With DFT-r2SCAN, we obtain for LaNaS4Si [P2_1] a formation energy of -1.6 eV atom⁻¹.
Calculations on Br4CsKTl2 [P2/m] with r2SCAN+rVV10 shifted to the HSE06 gap yield an index of refraction at 589 nm approximately perpendicular to the bc-plane of 1.92, an index of refraction for b-polarized light (589 nm) of 1.93 and a principal refractive index at 589 nm (axis inclined 6° to c) of 1.93.
With DFT-r2SCAN, we obtain for CePb7Y2 [Cmmm] a net magnetic moment μ of 0.1 Bohr magnetons per atom.
Calculations on P2NHF4 [P21/c] with r2SCAN+rVV10 yield an effective mass of electrons of 2.30 mₑ.